## Y2Ni3AgSn4 [P-4m2]
r²SCAN results
stiffness matrix element C11: 155 GPa
stiffness matrix element C12: 60.1 GPa
stiffness matrix element C13: 89.6 GPa
stiffness matrix element C33: 139 GPa
stiffness matrix element C66: 34.8 GPa

## RbVO(SO4)2 [P212121]
r²SCAN results
stiffness matrix element C11: 115 GPa
stiffness matrix element C12: 20.3 GPa
stiffness matrix element C13: 26.2 GPa
stiffness matrix element C22: 38.7 GPa
stiffness matrix element C23: 14.9 GPa
stiffness matrix element C33: 26.6 GPa

## Cu2Co(AsO4)2 [P-1]
r2SCAN+U results
stiffness matrix element C45: -8.7 GPa
stiffness matrix element C46: 8.2 GPa
stiffness matrix element C56: -13.8 GPa

## RbTlPdBr4 [Pmmm]
r2SCAN+rVV10 results
stiffness matrix element C11: 24.2 GPa
stiffness matrix element C12: 11.9 GPa
stiffness matrix element C13: 10.9 GPa
stiffness matrix element C22: 32.5 GPa
stiffness matrix element C23: 5.9 GPa
stiffness matrix element C33: 26.4 GPa

## CoNi2CuAl4 [R-3m]
r²SCAN results
stiffness matrix element C11: 316 GPa
stiffness matrix element C12: 99.0 GPa
stiffness matrix element C13: 73.3 GPa
stiffness matrix element C33: 344 GPa
stiffness matrix element C44: 82.1 GPa
stiffness matrix element C14: -38.8 GPa

## Ni2Cu3Zn4 [C2/m]
r²SCAN results
stiffness matrix element C44: 84.4 GPa
stiffness matrix element C55: 46.6 GPa
stiffness matrix element C66: 97.0 GPa
stiffness matrix element C15: 43.3 GPa
stiffness matrix element C25: -11.0 GPa
stiffness matrix element C35: -28.8 GPa

## Ba2WMoO8 [I-4]
r²SCAN results
stiffness matrix element C16: -11.4 GPa

## Ga4SiO8 [C2/m]
r²SCAN results
stiffness matrix element C44: 90.3 GPa
stiffness matrix element C55: 76.4 GPa
stiffness matrix element C66: 99.1 GPa
stiffness matrix element C15: -28.6 GPa
stiffness matrix element C25: -9.2 GPa
stiffness matrix element C35: -15.5 GPa

## K3AlO3 [C2/m]
r²SCAN results
stiffness matrix element C11: 94.3 GPa
stiffness matrix element C12: 20.7 GPa
stiffness matrix element C13: 53.9 GPa
stiffness matrix element C22: 68.2 GPa
stiffness matrix element C23: 24.5 GPa
stiffness matrix element C33: 65.7 GPa

## RuP3O9 [P21/c]
r²SCAN results
stiffness matrix element C11: 125 GPa
stiffness matrix element C12: 24.9 GPa
stiffness matrix element C13: 24.3 GPa
stiffness matrix element C22: 85.5 GPa
stiffness matrix element C23: 18.0 GPa
stiffness matrix element C33: 117 GPa

## InSn3 [I4/mmm]
r²SCAN results
stiffness matrix element C11: 61.5 GPa
stiffness matrix element C12: 44.6 GPa
stiffness matrix element C13: 44.3 GPa
stiffness matrix element C33: 50.5 GPa
stiffness matrix element C44: 15.5 GPa
stiffness matrix element C66: 4.9 GPa

## Cu3NbTe2Se2 [Cmm2]
r2SCAN+rVV10 results
stiffness matrix element C11: 88.5 GPa
stiffness matrix element C12: 24.3 GPa
stiffness matrix element C13: 21.4 GPa
stiffness matrix element C22: 68.8 GPa
stiffness matrix element C23: 19.5 GPa
stiffness matrix element C33: 77.9 GPa